Simulation summary

crystal & symmetry & case & method & remark & result \\
\hline
θ-Al$_{2}$O$_{3}$ & C2/m & vacancy–N defect pair (V$_\text{Al}$–N$_\text{O}$), charge 0, spin 1, on the Al site with 4 O at a mean 1.77 Å and the O site with 3 Al at a mean 1.83 Å, about Cs symmetry, nucleus: Al with 6 O at 1.84 to 2.02 Å, 2.64 Å from the atom with the most spin, mean of 2 alike & HSE06 & the isotropic part lacks core polarization & aluminum-27 A-tensor principal value closest to zero 19.8 MHz; principal ²⁷Al hyperfine coupling of second-largest magnitude 20.0 MHz; ²⁷Al principal hyperfine constant A$_{ii}$ (largest in magnitude) 26.7 MHz \\
m-ZrO$_{2}$ & - & Ga–C defect pair (Ga$_\text{Zr}$–C$_\text{O}$), charge +1, on the O site with 3 Zr at 2.05 to 2.16 Å, atom: Zr with 6 O at 2.05 to 2.28 Å and 1 C at 2.40 Å, 2.1 Å from the defect & HSE06 ΔSCF on r2SCAN geometries & such values missed their lab check, which had only other elements & Zr 3d core-level binding energy shift from the defect-free crystal -0.50 eV \\
H interstitial in amorphous In-Si-O (In:Si = 5:1) & - & S5 (155-atom structural model) & HSE06 + transition-state theory with r2SCAN prefactors & a learned potential made the glass; the activation energy is too high, to judge by measurements on In-Ga-Zn oxides & log10 of the defect diffusion coefficient in cm²/s for charge state +1 at 100 °C -17.0; log10 of the defect diffusion coefficient in cm²/s for charge state +1 at 200 °C -13.7; log10 of the defect diffusion coefficient in cm²/s for charge state +1 at 300 °C -11.6; log10 of the defect diffusion coefficient in cm²/s for charge state +1 at 400 °C -10.0 \\
a-GaZnO (Ga:Zn = 5:1) & - & O atom (bonded to 3 Ga; 3.61 Å from the defect) at an O vacancy with one H 2.0 Å away (charge -1; as H on metal; the missing O was bonded to 3 Ga; the metals nearest to the vacant site are Ga at 1.2 Å, Ga at 1.5 Å, Ga at 2.9 Å, Ga at 3.3 Å and Ga at 3.5 Å) & HSE06 on r2SCAN geometries & such values missed their lab check; a learned potential made the glass; metals trap two of the electrons; includes a lasting rearrangement of the glass & ¹⁷O QCC (C_Q) 5.33 MHz \\
H/Si(100)-(2×1) (1 ML, one H per dimer atom) & - & Cu atom (in C5H12CuNO; bonded to O and N, and to 2 Si of the surface) of the adsorbed product of the step Si-H* + Cu(dmap)2 → Si-Cu(dmap)* + Hdmap (dmap = 1-dimethylamino-2-propoxo), at a coverage of 0.85/nm² & PBEsol ΔSCF on r2SCAN+rVV10 geometries & its lab check passed, but had no case like this; its calibration, in a metal, may not carry over; the product may have lower forms; less sure for a transition metal in a compound & Cu 2p3/2 core-level binding energy (CLBE, from the surface's pre-adsorption vacuum level, aligned to one measured peak) 937.53 eV \\
amorphous indium gallium zinc oxide with an atomic ratio of In:Ga:Zn = 1:1:2 & - & Zn atom (bonded to 4 O; 3.92 Å from the defect) at an O vacancy (charge +2; the missing O was bonded to 1 In, 1 Ga and 1 Zn; nearest metals In at 2.2 Å, Ga at 2.3 Å, Zn at 2.4 Å, Zn at 3.2 Å and Zn at 3.3 Å) & LAK on r2SCAN geometries & such values missed their lab check; a learned potential made the glass & ⁶⁷Zn quadrupole coupling C_Q (eQV_zz/h) 8.4 MHz \\
V_Si near the interface of SiO$_{2}$ on a strain-relaxed Si$_{0.25}$Ge$_{0.75}$(001) substrate & - & 8.0 Å into Si$_{0.25}$Ge$_{0.75}$ from interface 1, local environment 3 Ge + 1 Si & HSE06 & one site in one model; one charge is only metastable; includes a wider rearrangement of the stack; not converged with the cell's size; this method missed its lab check & position of the vertical -3 → -4 level above the top of the valence band of Si$_{0.25}$Ge$_{0.75}$ 1.32 eV; lattice relaxation energy following the vertical -3 → -4 transition 0.18 eV; position of the vertical -4 → -3 level above the top of the valence band of Si$_{0.25}$Ge$_{0.75}$ 1.04 eV; lattice relaxation energy following the vertical -4 → -3 transition 0.10 eV; configuration coordinate displacement ΔQ for the -3/-4 transition 2.6 amu^½ Å \\
substitutional Pd replacing one Si atom at a depth of 0.6 Å beneath the Si-terminated hexagonal MoSi$_{2}$(10$\bar{1}$1) surface & - & - & r2SCAN+rVV10 on rescaled rev-vdW-DF2 geometries & the same calculation in rev-vdW-DF2 missed its lab check on pure metals & Pd_Si defect formation energy with chemical potentials from solid Pd and solid Si 0.44 eV; energy change on moving the impurity to this site from an equivalent site 4.5 Å below the surface -1.09 eV \\